We ran HSE06 ΔSCF on r2SCAN+rVV10 geometries on a C atom (bonded to H and 2 O, and to O of the surface) of intact adsorbed HCOOH on clean monoclinic HfO2(-111) surface (surface coverage 0.76 nm⁻²) (remark: its lab check passed, but had no case like this; at best metastable, as a reacted form is lower) and found that its C 1s BE (vs. E_vac of the adsorbate-free surface, one-point calibration to experiment) is 294.54 eV.
We ran PBEsol ΔSCF on r2SCAN+rVV10 geometries on a C atom (in C8H12HfNO2; bonded to 3 H and N; one of 2 alike) of the adsorbed product of the step O-Hf(C5H5)(NMe2)2* + HCOOH → O-Hf(C5H5)(NMe2)(O2CH)* + HNMe2 (earlier: HfCp(NMe2)3 binds at O-H and loses NMe2 as HNMe2) on (101)-oriented α-cristobalite SiO2 with a single-silanol surface concentration of 4.9 × 10¹⁴ cm⁻² (surface coverage 0.61 nm⁻²) (remark: its lab check passed, but had no case like this; the product may have lower forms) and found that its C 1s BE (vs. E_vac of the adsorbate-free surface, one-point calibration to experiment) is 290.85 eV.
We ran PBEsol ΔSCF on r2SCAN+rVV10 geometries on a C atom (bonded to 3 H and C; one of 3 alike) of intact adsorbed tBuNH2 on amorphous Al2O3 surface at a coverage of 7.2 OH per nm² (surface coverage 0.90 nm⁻²) (remark: one small patch, and a learned potential made the glass; the surface is metastable, as it has a lower form) and found that its C 1s BE (vs. E_vac of the adsorbate-free surface, one-point calibration to experiment) is 290.53 eV.
We ran RPBE ΔSCF on r2SCAN+rVV10 geometries on a C atom (bonded to 3 H and Pt, and to Ru of the surface) of intact adsorbed Pt(MeCp)Me3 on (2×2)-O_hcp/Ru(0001) at θ_O = 0.25 (surface coverage 0.99 nm⁻²) (remark: its lab check passed, but had no case like this; partly dissociated, with a bond stretched by over 18%) and found that its C 1s core-level binding energy relative to EF (calibrated against one experimental peak) is 283.75 eV.